Simulation summary

1. (CH₃)₂NNH₂(a) → N(CH₃)₂(a) + NH₂(a) on chlorine-precovered molybdenum (110) at 8.0 Cl nm⁻², in-plane cell area 1.12 nm²: optB88-vdW//rev-vdW-DF2 (remark: the same calculation in rev-vdW-DF2 missed its lab check on clean surfaces' barriers; the barrier may be too high, as the path starts above the reactants' lowest state; the layer rearranges into a higher form than its reference, and a lower one may exist) energy of the transition state relative to the gas-phase reactant 0.32 eV, energy of the transition state less that on the clean surface, both relative to the gas 1.83 eV
2. amorphous oxide with a metal composition of In:Ga:Zn = 1:4:1, 12 O atoms (those within 4 Å of the defect) at interstitial H (charge -1; as H on metal; nearest metals Zn at 1.7 Å, Zn at 1.7 Å, Ga at 2.6 Å, Ga at 3.1 Å and In at 3.3 Å): r2SCAN meta-GGA (remark: not checked against measurements; a learned potential made the glass; usually not the lowest form at this charge; without the cell's charged background, about 0.2 eV higher per unit of positive charge) mean initial-state O 1s binding-energy shift (relative to the same atoms without the defect) -0.10 eV
3. gaseous Mg(SiMe3)Cl, name: chloro(trimethylsilyl)magnesium: PBE0-D3(BJ)//ωB97X-D3(BJ) (remark: not checked against measurements) vertical ionization energy 8.41 eV, adiabatic ionization energy 7.75 eV, adiabatic electron affinity 0.71 eV, anion vertical detachment energy 1.31 eV
4. Mo₃Si (trimolybdenum silicide) [Pm3̄n], randomly distributed O interstitials, defect-to-lattice-site ratio 6.2:100: r2SCAN on PBEsol geometries (remark: the interstitials may not be on their most stable site; not fully relaxed) density of states at the Fermi level 0.47 states/(eV atom)
5. clean (010)-oriented NiSi surface (Pnma convention, b shorter than a and c), surface Ni atom (bonded to 4 Si, and to 2 C of the adsorbate; 0.3 Å above the adsorbate-free surface's top heavy atom) beside intact adsorbed pyrrole, adsorption density 0.89 nm⁻²: RPBE ΔSCF on r2SCAN+rVV10 geometries (remark: its lab check passed, but had no case like this; the thin slab distorts; the surface is metastable, as it has a lower form; its calibration, in a metal, may not carry over) core-level Ni 2p3/2 binding energy (from the Fermi level, calibrated to one measured line) 853.21 eV
6. bare (0001) face of beta-Si₃N₄, Si atom (in C5H16NSi2; bonded to N and 2 C, and to N of the surface) of reacted SiMe3(NHSiMe3) (split into C5H16NSi2 (on N and Si) and CH3 (on Si)), adsorption density 0.67 nm⁻²: PBEsol ΔSCF on r2SCAN+rVV10 geometries (remark: its lab check passed, but had no case like this; the surface is metastable, as it has a lower form; other products may be lower) core-level Si 2p3/2 binding energy (from the vacuum level of the adsorbate-free surface, calibrated to one measured line) 107.00 eV, core-level Si 2p3/2 binding-energy shift (relative to the substrate's own line) 0.27 eV
7. amorphous AlOF, ligand transfer F* + SnCl4 → Cl* + SnFCl3, which hands Cl to a top Al atom (originally bonded to 4 F and 2 O), 1.39 nm² cell: r2SCAN+rVV10 (remark: one site of one small amorphous model; the starting site has a lower form) length of the new Cl-Al bond in the product 2.60 Å
8. the aqueous cleavage of the Si-N bond of Si(NH2)2(OH)-NHSiH3 (a cluster model of silicon nitride) by acid hydrolysis with H3O⁺, 2 further explicit waters, etchant at 1 mol/L, associative path: ωB97M-V/SMD//B3LYP-D4 (remark: this method missed its lab check; the change with temperature is unreliable; probably overstates the barrier, as another protonated group would leave first; ωB97M-V's Si-N barriers are far below those from measured etch rates) Gibbs energy barrier at 80 °C (largest rise from the reactants or any minimum reached first) 62.4 kJ/mol, log10 of the Eyring rate per bond in s⁻¹ (80 °C, 1 mol/L of etchant) 3.6, Gibbs energy barrier at 160 °C (largest rise from the reactants or any minimum reached first) 65.3 kJ/mol, log10 of the Eyring rate per bond in s⁻¹ (160 °C, 1 mol/L of etchant) 5.1
9. OsAl [Pm3̄m], freestanding 0.43-nm-thick (111)-oriented thin film, atomic layers: 5, termination: Al on both faces: RPBE on rescaled r2SCAN geometries (remark: not checked against measurements) excess energy over the bulk crystal (0 K, surplus atoms referred to Al metal) 0.763 eV/atom, excess energy per nominal surface area (0 K, surplus atoms referred to Al metal) 1.92 J/m²
10. excess oxygen atom in a-Ti₃₈B₂₅N₃₇, averaged over structural models, ZPE neglected: PBEsol on rescaled r2SCAN geometries (remark: not checked against measurements; a cell of the glass isn't fully settled; the settled glass's own saddles weren't calculated, which makes the barrier unsure; for H in metallic glasses such barriers are mostly above the measured ones; a learned potential made the glass) activation energy of permeation (per atom, from triplet O2 gas) -1.29 eV
11. hafnon (hafnium(IV) silicate), pair made of a substitutional La impurity at the Hf site and a substitutional La impurity at the Hf site (La_Hf–La_Hf), charge 0, spin 1, about C1 symmetry, nucleus: O with 1 Si at 1.61 Å and 2 La at 2.35 to 2.39 Å, 5.57 Å from the atom with the most spin: PBEsol on HSE06 geometries (remark: the defect's images may have set the spin's place) isotropic ¹⁷O hyperfine coupling a -4.80 MHz, axial ¹⁷O hyperfine coupling b (A∥ = a + 2b) -16.9 MHz, quadrupole coupling eQVzz/h of ¹⁷O -3.19 MHz, net spin on the atom (in its Voronoi cell) 0.219 electrons
12. Si(111) with a single hydrogen atom chemisorbed on each first-layer silicon atom, etch step (*Si)3Si• + IF5(g) → (*Si)3SiF + IF4(g) (the dangling bond taking F from IF5), simulation cell of 1.15 nm²: RPBE//r2SCAN+rVV10 (remark: r2SCAN+rVV10 missed its lab check on barriers; a state is metallic, and so sensitive to the k-mesh; semilocal DFT tends to lower or remove radicals' barriers) reverse barrier (from the adsorbed products) 2.22 eV, overall barrier (largest rise from any state to a later one, desorption included) 0.25 eV
13. SiH₃SiH* decomposition to SiH₃* and SiH* over the Si-terminated (210) facet of HfSi (lattice parameters ordered b < c < a): harmonic transition-state theory on RPBE//rev-vdW-DF2 log10 of the backward rate constant in s⁻¹ (300 °C, per site at unit coverages) 8.2
14. gaseous GaF3, name: gallium trifluoride: binary-encounter-Bethe (BEB) theory on G0W0 levels//ωB97X-D3(BJ) (remark: not checked against measurements) electron energy at the peak of the ionization cross section 122 eV
15. substitutional In on the As site near the In-terminated InAs(001) surface covered with HfO₂, depth 8.2 Å into InAs from interface 1 (top cation-terminated InAs(001)/HfO₂ interface), bonded to 4 In: HSE06 hybrid DFT (remark: one site in one model; includes a wider rearrangement of the stack; not converged with the cell's size; this method missed its lab check) effective correlation energy U (charge +2) 0.26 eV
16. the reaction AlCl3* → AlCl2* + Cl* on Al-terminated Al3Ta(110) precovered with 15.1 F per nm², 1.4 nm² cell: harmonic transition-state theory on r2SCAN+rVV10//rev-vdW-DF2 (remark: the same calculation in rev-vdW-DF2 missed its lab check on clean surfaces' barriers; the surface itself rearranges; the layer rearranges into a lower form than its reference; it may split as it lands; counts from the reactant's rearranged layer; the search may have missed a lower arrangement of the layer; may include a further rebuilding of the surface; may be too fast, as any rise to the separated fragments isn't counted) log10 of the forward rate constant in s⁻¹ (200 °C) 10.7, log10 of the forward rate constant in s⁻¹ (300 °C) 11.0, log10 of the forward rate constant in s⁻¹ (400 °C) 11.3
17. SiH₂Cl₂ adsorbed on α-Al₂O₃(11̄02) fluorinated to 8.2 terminal (μ1) F and 8.2 bridging F per nm², non-dissociative adsorption, θ = 0.82 nm⁻²: rev-vdW-DF2//r2SCAN+rVV10 (remark: not checked against measurements; the surface is metastable, as it has a lower form) adsorption energy (negative if bound) -0.25 eV
18. thermal ALD of CoSi2 on Co/Si-terminated CoSi2(110) from Co(CH2CHCH2)(CO)3, then Si3H8, doses: 10 Pa for 2 s then 100 Pa for 10 s, with 5 s purges: a mean-field microkinetic model on optB88-vdW//rev-vdW-DF2 (worse than guessing on published processes) (remark: this model missed its lab check; the model has no sink for the precursor's carbon, so any that stays limits growth; no growth of CoSi2, with solid C favoured; that may be false, as this functional puts deposition too far uphill; not yet steady) net Co growth per cycle (100 °C) 0.00 atoms/nm², net Si growth per cycle (100 °C) 0.00 atoms/nm², net Co growth per cycle (400 °C) 0.027 atoms/nm², net Si growth per cycle (400 °C) 0.054 atoms/nm²
19. C2H5 adsorbed on Ru(0001) precovered with 1.9 (Cp) per nm², 1.59 nm² cell: rev-vdW-DF2 (remark: this method missed its lab check on clean surfaces) formation energy (against CH4(g) and H2(g)) 0.98 eV
20. encounter complex in the gas-phase silyl-transfer reaction between CuI and Si₂Cl₆ yielding Cu(SiCl₃) and SiCl₃I, calculated as a singlet: ωB97X-D3(BJ) Cu-I distance (bond that the reaction breaks) 2.38 Å, Cu-I Mayer bond order (bond that the reaction breaks) 1.04, Si-Si distance (bond that the reaction breaks) 2.31 Å, Si-Si Mayer bond order (bond that the reaction breaks) 0.90, Cu-Si distance (bond that the reaction forms) 3.09 Å, Cu-Si Mayer bond order (bond that the reaction forms) 0.05
21. In on Al's site near the interface of amorphous Al2O3 on amorphous In3GaZn2O8, 0.4 Å into the amorphous In3GaZn2O8 from interface 1, at a site bonded to 5 O, Fermi level at the VBM of amorphous In3GaZn2O8, against tetragonal In and fcc Al: HSE06 hybrid DFT (remark: one site in one model; a hybrid's energy for a metal is a doubtful reference; not checked against measurements) formation energy (charge 0) 4.23 eV
22. amorphous InGaZnO4 (cooled at 3 K/ps), Ga atom (bonded to 4 O; to 5 O without the defect; 3.20 Å from the defect) at an O vacancy holding one H (charge -1; as H on metal; the missing O was bonded to 1 In, 1 Ga and 2 Zn; nearest metals Zn at 1.3 Å, Ga at 1.9 Å, Zn at 1.9 Å, In at 2.6 Å and Ga at 3.2 Å): r2SCAN meta-GGA (remark: not checked against measurements; a learned potential made the glass; it may ionize in a larger cell; metals trap two of the electrons, and in HSE06 such forms are almost never as stable as charge +1; without the cell's charged background, about 0.2 eV higher per unit of positive charge; with the core hole its sign may differ) initial-state Ga 1s binding-energy shift (relative to its element's mean in the defect-free film) -0.01 eV, initial-state Ga 1s binding-energy shift (relative to the same atom without the defect) -0.04 eV
23. Ti₂AlC [P6₃/mmc], substitutional Re impurity at the Ti site (Re_Ti): optB86b-vdW on r2SCAN geometries (remark: not checked against measurements) solution energy (against bulk Re and bulk Ti) 0.78 eV
24. reaction Ti(N(CH3)2)3(Cp)* → Ti(N(CH3)2)2(Cp)* + N(CH3)2* on Si-terminated C54-TiSi2(111) precovered with 7.7 CH3 per nm², in-plane cell area 1.82 nm²: harmonic transition-state theory on optB88-vdW//rev-vdW-DF2 (remark: the same calculation in rev-vdW-DF2 missed its lab check on clean surfaces' barriers; the barrier may be too high, as the path starts above the reactants' lowest state; the surface itself rearranges; the layer rearranges into a higher form than its reference, and a lower one may exist; may be too fast, as any rise to the separated fragments isn't counted) log10 of the reaction probability per collision from the gas (300 °C, if the layer doesn't block it) -19.9
25. amorphous Ga-Zn oxide (Ga:Zn = 1:2), O atom (neighbours Ga at 1.92 Å (which has 4 O), Ga at 1.93 Å (4 O), Zn at 1.94 Å (3 O); 2.93 Å from the defect) at an O vacancy holding one H (charge +1; as H on metal; the missing O was bonded to 1 Ga and 3 Zn; nearest metals Ga at 1.9 Å, Zn at 2.0 Å, Zn at 2.5 Å, Zn at 2.6 Å and Zn at 3.5 Å): r2SCAN ΔSCF (remark: not checked against measurements; a learned potential made the glass; without the cell's charged background, about 0.2 eV higher per unit of positive charge) core-level O 1s binding-energy shift (relative to its element's mean in the defect-free film) 0.30 eV
26. Ir (iridium) [Fm3̄m], Mn_Ir at the 60° 1/2⟨110⟩ dislocation, 1/2⟨110⟩(111) slip system, dislocation line along ⟨110⟩, one defect every 8.1 Å along the dislocation: DFT (PBEsol) distance of its best site from the core's centre 1.6 Å
27. Ge(100)-(2×1) with 0.5 ML SH and 0.5 ML H (one of each on every dimer, SH all on one side of the row), band of the symmetric Si-C stretch of CH3 bonded to Si (one mode per cell) at the reacting site after the step S-H* + SiMe3(NMe2) → S-SiMe3* + HNMe2, in-plane cell area of 1.3 nm²: DFT (PBEsol) (remark: not checked against measurements; the product may have lower forms; rough, from few k-points) infrared intensity (per cell, summed over both in-plane directions) 5.5 km/mol
28. zinc-blende InP [F-43m], Fe on In's site, charge -1, spin 2, about D2d symmetry, nucleus: In with 4 P at 2.56 Å, 8.34 Å from the atom with the most spin, mean of 8 alike: PBEsol on HSE06 geometries (remark: a mean over unlike nuclei or directions; another electronic state than HSE06's; the isotropic part lacks core polarization) isotropic ¹¹⁵In hyperfine coupling a 3.72 MHz, axial ¹¹⁵In hyperfine coupling b (A∥ = a + 2b) 0.21 MHz
29. bare Al(111), O atom (bonded to Ru, and to Al of the surface; one of 3 alike) of intact adsorbed RuO4, coverage 0.91 per nm²: PBEsol ΔSCF on r2SCAN+rVV10 geometries (remark: not checked against measurements; at best metastable, as a reacted form is lower) core-level O 1s binding-energy shift (relative to O bonded to Ru in gaseous RuO4, after adding the adsorbate-free surface's work function) -5.58 eV
30. rhombohedral lanthanum aluminium oxide [R3̄c], H interstitial (Hᵢ), net spin moment: 1 μB for charge 0, 0 μB for charge -1: r2SCAN meta-GGA (remark: one charge is never the lowest (negative U); such values missed their lab check) relaxation energy (charge 0, from the geometry of charge -1) 1.28 eV, relaxation energy (charge -1, from the geometry of charge 0) 1.98 eV
31. WSi₂ (tungsten silicide) [I4/mmm], N at a vacancy trap on the W sublattice, N coordinated by 4 Si, vacancy formation energy included, N from NH₃ releasing H₂, removed W referenced to elemental W: r2SCAN meta-GGA (remark: not checked against measurements; vacancy energies converge slowly with the cell's size in this crystal) solution energy (without zero-point energy) 4.76 eV, solution energy (with zero-point energy) 4.35 eV
32. TaN [P-6m2], S migration by the interstitial mechanism, at rest S takes a site of N and pushes that atom out: RPBE on rescaled r2SCAN geometries (remark: not checked against measurements; the small cell strains the interstitial, raising its energy; the small cell strains the saddle, raising its energy; a lower path may have been missed) migration barrier for diffusion in three dimensions (without zero-point energy) 5.69 eV, migration barrier for diffusion in three dimensions (with zero-point energy from r2SCAN) 5.69 eV